1. non-crystalline Si-B-O-N (cation ratio Si:B = 85:15, N/(N+O) = 0.58): r2SCAN with HSE06's shift (remark: a learned potential made the glass) theoretical optical band gap Eg from the Tauc plot 4.73 eV, index of refraction (n) for 633 nm light 1.798
2. non-crystalline B-Si-O-N (cation ratio B:Si = 70:30, N/(N+O) = 0.5): r2SCAN with HSE06's shift (remark: a learned potential made the glass) theoretical optical band gap Eg from the Tauc plot 5.01 eV, index of refraction (n) for 633 nm light 1.686
3. non-crystalline SiBPOx (Si:B:P = 54:36:10): r2SCAN with HSE06's shift (remark: a learned potential made the glass) theoretical optical band gap Eg from the Tauc plot 7.88 eV, index of refraction (n) for 633 nm light 1.460
4. non-crystalline SiBCN (atomic ratio Si:B:C:N = 28:20:42:10, ρ = 2.914 g/cm³): r2SCAN (remark: a learned potential made the glass) εs 13.3
5. non-crystalline Si–Sb–Te–S (7 at.% Si, 60 at.% Sb, 17 at.% Te and 16 at.% S): r2SCAN with HSE06's shift (remark: a learned potential made the glass) index of refraction (n) for 1550 nm light 5.005
6. non-crystalline Ge–Te–Se (25 at.% Ge, 35 at.% Te and 40 at.% Se): r2SCAN with HSE06's shift (remark: a learned potential made the glass) index of refraction (n) for 1550 nm light 3.052
7. non-crystalline ZnGeWInOx (Zn:Ge:W:In = 54:20:20:6): r2SCAN with HSE06's shift (remark: a learned potential made the glass) theoretical optical band gap Eg from the Tauc plot 3.95 eV, index of refraction (n) for 633 nm light 1.924
8. amorphous Zr50La30Hf20 oxide: r2SCAN (remark: a learned potential made the glass) εs 24.4
9. non-crystalline Ge–S (27 at.% Ge and 73 at.% S): r2SCAN+D3 (remark: a learned potential made the glass) theoretical band gap excluding tail states 2.32 eV
10. non-crystalline Ge–Sb–Te–Se (15 at.% Ge, 21 at.% Sb, 29 at.% Te and 35 at.% Se): r2SCAN with HSE06's shift (remark: a learned potential made the glass) index of refraction (n) for 1550 nm light 3.428
11. amorphous Ta73W27 oxide: r2SCAN+rVV10 (remark: a learned potential made the glass) mass per unit volume 6.981 g cm⁻³, Young's modulus 72.9 GPa, average coordination number of the cations 5.53, average bond length d_avg 1.928 Å, energy of formation -2.78 eV/atom
12. non-crystalline Si-Sr-Al-O-N (cation ratio Si:Sr:Al = 75:15:10, N/(N+O) = 0.49): r2SCAN+rVV10 (remark: a learned potential made the glass) mass per unit volume 3.064 g cm⁻³, Young's modulus 127 GPa, average coordination number of the cations 4.43, average bond length d_avg 1.931 Å, energy of formation -2.07 eV/atom